compound	space group	case	method	remark	result
ThRhGa	P-62m	-	DFT-r2SCAN	-	plasma energy 3.3 eV; root mean square Fermi speed 0.39 ×10⁶ m/s; states of both spins at Fermi level 0.57 per eV per atom; electron phonon coupling lambda 0.46; transport electron phonon coupling 0.46; phonon energy below which half of the transport coupling lies 12 meV
La3TaO7	P-1	holes	HSE06 with spin–orbit coupling	The holes are so heavy that they may hop rather than move in bands, which the calculation assumes	highest power factor over relaxation time (300 K) 11 ×10¹⁰ W/(m K² s); highest power factor over relaxation time (600 K) 13 ×10¹⁰ W/(m K² s); highest power factor over relaxation time (900 K) 13 ×10¹⁰ W/(m K² s)
CuCo2O4	Imma	-	r2SCAN+U	-	mean phonon frequency (Cu) 265 cm-1; mean phonon frequency (Co) 283 cm-1; mean phonon frequency (O) 489 cm-1
Br2Cu2O5Te2	P-4	-	DFT-r2SCAN	without LO-TO splitting	highest zone-center phonon frequency 751 cm-1
Ba2HfO6Ti	P4mm	p-type carriers	HSE06 with spin–orbit coupling	-	Seebeck coefficient at 900 K (doping 1e+18 per cm³) 775 μV/K; Seebeck coefficient at 900 K (doping 1e+19 per cm³) 577 μV/K; Seebeck coefficient at 900 K (doping 1e+20 per cm³) 380 μV/K; Seebeck coefficient at 900 K (doping 1e+21 per cm³) 194 μV/K
BiGaS3	Ama2	-	DFT-r2SCAN	-	powder d 12.8 pm/V; largest d with pump and harmonic polarised alike 14.4 pm/V; Miller ratio 0.064 pm/V
AgErS2	I41md	n-type carriers	r2SCAN with spin–orbit coupling	-	highest power factor over relaxation time (300 K) 8.4 ×10¹⁰ W/(m K² s); highest power factor over relaxation time (600 K) 25 ×10¹⁰ W/(m K² s); highest power factor over relaxation time (900 K) 46 ×10¹⁰ W/(m K² s)
P2Se6Si	R3	p-type carriers	HSE06 with spin–orbit coupling	-	Seebeck coefficient at 300 K (doping 1e+18 per cm³) 709 μV/K; Seebeck coefficient at 300 K (doping 1e+19 per cm³) 510 μV/K; Seebeck coefficient at 300 K (doping 1e+20 per cm³) 315 μV/K; Seebeck coefficient at 300 K (doping 1e+21 per cm³) 130 μV/K